Computed values

ordered Mg0.5Zn0.5S0.25Se0.75 in P3m1
functional: PBEsol
a-axis lattice constant: 4.039 angstrom
c: 13.23 angstrom
D_calc: 3.984 g/cm3
average nearest-neighbour interatomic distance: 2.438 angstrom
shortest Zn–X distance (X in the first shell): 2.323 angstrom
longest Zn bond length in the first coordination shell: 2.465 angstrom

InN in P-6m2
functional: PET-OMAD-S (machine-learned potential)
energy relative to zinc blende: 495.1 meV atom⁻¹

Hf2S3O in P2_1, -1.2% biaxial strain in the (001) plane
functional: PBE
calculated minimum direct energy gap: 1.601 eV

lutetium gallium aluminum oxide (LuGaAl2O6) in R3
functional: SevenNet-l3i5 (machine-learned potential)
elastic constant C44: 79.74 GPa
Hill-averaged Poisson ratio: 0.297
longitudinal sound speed in the polycrystalline material: 6.813 km s⁻¹
S-wave velocity of the polycrystalline material: 3.664 km s⁻¹
elastic Debye temperature θD: 561.9 K

Ta-W-Ru-Co compound TaWRu3Co3 in P4mm
functional: MACE-MPA-0 (machine-learned potential)
elastic constant C44: 163.2 GPa
Hill-averaged Poisson ratio: 0.296
longitudinal sound speed in the polycrystalline material: 5.838 km s⁻¹
S-wave velocity of the polycrystalline material: 3.141 km s⁻¹
elastic Debye temperature θD: 439.1 K

PtCoO2 in R-3m
functional: PBE
remark: doubtful
avg. Fermi velocity vF: 5.437 10⁵ m/s

2H-AlP, +1% uniaxial strain along [11-20]
functional: PET-OMat-S (machine-learned potential)
average volume per atom: 21.0 Å3/atom

ordered Hf0.5Ti0.5F4 in P2
functional: LDA
remark: doubtful
hole effective mass (harmonic mean over directions): 5.416 mₑ

ordered In0.8Ga0.2As0.2Sb0.8 in Cm
functional: MACE-MPA-0 (machine-learned potential)
elastic Debye temperature θD: 194.2 K

SnScSe2I in I-4m2
functional: PBEsol
average volume per atom: 32.4 Å3/atom

titanium tin fluoride (TiSnF8), two-dimensional structure, +2% biaxial strain in its plane
functional: PBE
average nearest-neighbour interatomic distance: 1.900 angstrom
thickness t measured between outermost atomic centres: 3.789 angstrom
shortest F–X distance (X in the first shell): 1.779 angstrom
longest F bond length in the first coordination shell: 2.132 angstrom

tantalum sulfide (TaS2) in P6_3/mmc, on the lattice of TaSe2
functional: r²SCAN+D3(BJ)
DOS near EF (about ±0.2 eV): 0.814 states/eV per atom

barium aluminum tantalum oxide (Ba2AlTaO6) in P4/mmm
functional: SevenNet-0 (machine-learned potential)
wavenumber of the lowest-lying optical phonon at the Brillouin zone centre (negative if imaginary): 91.95 cm-1

YSi2NbO8 in I-4, +1.5% biaxial strain in the (100) plane, other dimensions held
functional: SevenNet-0+D3(BJ) (machine-learned potential)
strain energy: 5.640 meV atom⁻¹
avg. in-plane stress (+ = tension): 5.753 GPa

Mn6SnGe in P4/mmm
functional: PBE
remark: not the ground state
a-axis lattice constant: 5.440 angstrom
c: 3.582 angstrom
D_calc: 8.160 g/cm3
average nearest-neighbour interatomic distance: 2.597 angstrom
shortest Sn–X distance (X in the first shell): 2.693 angstrom
longest Sn bond length in the first coordination shell: 2.720 angstrom

ordered In0.5Ga0.5Se in P4/ncc
functional: r²SCAN+rVV10
remark: doubtful: it includes the strain energy of another functional's geometry
E − E(P3m1): 16.93 meV atom⁻¹

Ag3Cu4Al5 in Cmm2
functional: SevenNet-0 (machine-learned potential)
average volume per atom: 15.3 Å3/atom

BAl2N3 in P6_3mc
functional: HSE06
calculated minimum direct energy gap: 5.921 eV

ruthenium iridium oxide (RuIrO4) in P-42_1m
functional: r²SCAN
average volume per atom: 10.6 Å3/atom

ordered YAlGe0.5Si0.5 in C2/m, +1.5% biaxial strain in the (100) plane
functional: PBE
a-axis lattice constant: 15.56 angstrom
lattice parameter b: 4.096 angstrom
c: 10.55 angstrom
D_calc: 4.465 g/cm3
average nearest-neighbour interatomic distance: 2.801 angstrom
shortest Si–X distance (X in the first shell): 2.694 angstrom

Ba2F3Cl in R3m, on the lattice of Sr2F3Cl
functional: PBEsol
average nearest-neighbour interatomic distance: 2.554 angstrom
mean first-shell distance ⟨R⟩ for the Ba site: 2.535 angstrom

Co-Ni-Al compound Co3NiAl4 in Im-3m
functional: PBE
average volume per atom: 11.8 Å3/atom

ordered Mg0.5Zn0.5S0.5Se0.5 in P3m1, +2.4% biaxial strain in the (0001) plane
functional: PBEsol
low-frequency dielectric constant: 8.8

ordered Hf0.5Zr0.5Se3, two-dimensional structure
functional: LDA+SOC
remark: doubtful
EA: 5.26 eV

BiSbTe3, two-dimensional structure, +1.6% biaxial strain in its plane
functional: PBE+rVV10L
E_vac − E_VBM: 5.21 eV

TiSi2O6 in C222, +2.4% biaxial strain in the (100) plane
functional: GLLB-SC
calculated E_gap: 6.62 eV

Ta2WCN2 in P-6m2
functional: PBEsol
DOS near EF (about ±0.2 eV): 0.272 states/eV per atom
free-carrier plasma energy averaged over all directions: 2.339 eV
intraband plasma frequency ωp (E ∥ ab): 2.806 eV
direction-averaged resistivity scaling figure of merit (ρ0λ): 26.04 10⁻¹⁶ Ω m²
basal-plane ρλ: 18.01 10⁻¹⁶ Ω m²
product of resistivity and electron mean free path along the c direction: 239.7 10⁻¹⁶ Ω m²

HfTiO4 in P-4m2
functional: GW (G0W0@PBE)
calculated minimum direct energy gap: 3.999 eV

3R-CrAgO2
functional: PBEsol
remark: not the ground state
largest local spin magnetic moment μ_spin: 2.853 μB

tungsten selenide (WSe2), two-dimensional structure, +1% biaxial strain in its plane
functional: PBEsol
wavenumber of the lowest-lying optical phonon at the Brillouin zone centre (negative if imaginary): 173.5 cm-1

cadmium tin oxide (CdSnO3) in R32, +3% biaxial strain in the (0001) plane
functional: r²SCAN
average volume per atom: 13.3 Å3/atom

gallium aluminum nitride (Ga2AlN3) in P3m1, -2.4% uniaxial strain along [11-20]
functional: LDA
average Poisson strain: 0.585 %